Within PBEsol with spin–orbit coupling, CuPt7 (space group No. 225) is found to have a superconducting temperature at other mu star (0.10) of 0.48 K and a superconducting temperature at other mu star (0.16) of 0.00 K. Holes in Sr3Al3Ge2SbO14 (space group P321) was studied in r2SCAN with spin–orbit coupling (remark: The holes are so heavy that they may hop rather than move in bands, which the calculation assumes), where its Seebeck coefficient at 300 K (doping 1e+18 per cm³) equals 745 μV/K, its Seebeck coefficient at 300 K (doping 1e+19 per cm³) equals 547 μV/K, its Seebeck coefficient at 300 K (doping 1e+20 per cm³) equals 350 μV/K and its Seebeck coefficient at 300 K (doping 1e+21 per cm³) equals 163 μV/K. Within r2SCAN with spin–orbit coupling, p-type conduction in indium antimonide-I (remark: The undoped crystal's own electrons and holes change the coefficient by 10 μV/K or more up to 10¹⁹ per cm³ at 300 K, up to 10¹⁹ at 600 K and up to 10¹⁹ at 900 K, and the second set's often at heavier doping and lower temperature too. Those values, of which some even have their sign reversed, hang on the gap, and on giving electrons and holes the same relaxation time. r2SCAN can close a real gap. HSE06 gives these bands a gap of 0.12 eV) is found to have a highest power factor over relaxation time (300 K) of 3.9 ×10¹⁰ W/(m K² s), a highest power factor over relaxation time (600 K) of 16 ×10¹⁰ W/(m K² s) and a highest power factor over relaxation time (900 K) of 34 ×10¹⁰ W/(m K² s). Within r²SCAN, NdHO (space group P4/nmm) is found to have a strongest Raman line of 1048 cm-1, a strongest Raman line percent of area of 27, a strongest Raman line efficiency of 190 ×10⁻⁹ per cm per sr, a total Raman efficiency of 710 ×10⁻⁹ per cm per sr and a mean electronic permittivity of 4.59. WMo3 (space group R-3m) was studied in PBEsol with spin–orbit coupling, where its phonon-limited resistivity at 300 K equals 6 μΩ cm. Within HSE06 with spin–orbit coupling, Cu4P10Sn (space group No. 160) is found to have a undoped Seebeck coefficient (a, 600 K) of -560 μV/K, a undoped Seebeck coefficient (a, 900 K) of -445 μV/K, a undoped Seebeck coefficient (c, 600 K) of -368 μV/K and a undoped Seebeck coefficient (c, 900 K) of -179 μV/K. Within r²SCAN, BaCa(CO3)2 (space group P21/m) is found to have a mean phonon frequency (Ba) of 95 cm-1, a mean phonon frequency (Ca) of 226 cm-1, a mean phonon frequency (C) of 1006 cm-1 and a mean phonon frequency (O) of 485 cm-1. Cs3BAs2 (space group C2/c) was studied in r2SCAN+rVV10, where its rms displacement at 298 K (Cs, a) equals 0.194 Å, its rms displacement at 298 K (Cs, b) equals 0.172 Å, its rms displacement at 298 K (Cs, c) equals 0.184 Å, its rms displacement at 298 K (B, a) equals 0.144 Å, its rms displacement at 298 K (B, b) equals 0.148 Å and its rms displacement at 298 K (B, c) equals 0.142 Å. Within r²SCAN, cotunnite-type SrH2 (space group Pnma) (remark: without LO-TO splitting) is found to have a highest zone-center phonon frequency of 1081 cm-1. BiFeMg2O6 (space group No. 146) was studied in r2SCAN+U, where its calculated band gap equals 1.7 eV. Within r²SCAN, CuNb2O6 (space group Pbcn) is found to have a thermal expansion at 300 K (a) of 8.1 ppm/K, a thermal expansion at 300 K (b) of 2.5 ppm/K and a thermal expansion at 300 K (c) of 8.5 ppm/K. Within r2SCAN+rVV10 and r2SCAN, AgGaTeS (space group Cc) is found to have an elastic constant (C44) of 27.3 GPa, an elastic constant (C55) of 24.6 GPa, an elastic constant (C66) of 13.6 GPa, an elastic constant (C15) of -5.8 GPa, an elastic constant (C25) of 4.0 GPa and an elastic constant (C35) of -2.2 GPa. GeO6SnTi (space group No. 163) was studied in r²SCAN, where its rms displacement at 298 K (Ti, c) equals 0.072 Å, its rms displacement at 298 K (Ti, perpendicular to c) equals 0.057 Å, its rms displacement at 298 K (Sn, c) equals 0.051 Å, its rms displacement at 298 K (Sn, perpendicular to c) equals 0.055 Å, its rms displacement at 298 K (Ge, c) equals 0.063 Å and its rms displacement at 298 K (Ge, perpendicular to c) equals 0.053 Å. Within r2SCAN with spin–orbit coupling, conduction-band electrons in RbF·H2O (space group No. 62) is found to have a highest power factor over relaxation time (300 K) of 3.0 ×10¹⁰ W/(m K² s), a highest power factor over relaxation time (600 K) of 8.3 ×10¹⁰ W/(m K² s) and a highest power factor over relaxation time (900 K) of 15 ×10¹⁰ W/(m K² s). Within r²SCAN, Ca5V3O13 (space group P63/m) is found to have a nearest neighbours (V–O) of 1.70 Å and a nearest neighbours (Ca–O) of 2.32 Å. Li2ZnSn (space group Fm-3m) was studied in HSE06 with spin–orbit coupling, where its undoped carriers of each sign (300 K) equals 5.3e+21 per cm³, its undoped carriers of each sign (600 K) equals 5.3e+21 per cm³ and its undoped carriers of each sign (900 K) equals 5.4e+21 per cm³.